amorphous SiO2 with 4.1 OH per nm², full inhibitor layer of octylphosphonic acid (bound by OctPO3H2 + OH* → PC8H18O3* + H2O), 1.45 nm² cell, 4.1 molecules per nm² by r2SCAN+rVV10 (remark: this method missed its lab check on layers' densities and losses; one patch of a glass that a learned potential made; the slab has a lower form) => mean ΔEr per molecule -0.84 eV, ΔE for re-adding the most weakly bound molecule to the layer -0.85 eV
a-Al₂O₃ slab with 7.2 surface OH per nm², full inhibitor layer of FC6H4NH2 (bound by FC6H4NH2 + OH* → C6H5NF* + H2O), 3.6 molecules per nm² in a 1.11 nm² surface cell by optB88-vdW//r2SCAN+rVV10 (remark: r2SCAN+rVV10 missed its lab check on layers' densities and losses; one patch of a glass that a learned potential made; the full layer is unfavourable at 200 °C and 100 Pa; the slab has a lower form) => mean ΔEr per molecule 0.02 eV, ΔE for re-adding the most weakly bound molecule to the layer 0.19 eV